DFT results

We ran GGA-PBE on RuIr3Si8 in C2/m and found that its mean distance between the iridium site and the 8 closest atoms is 2.479 angstrom.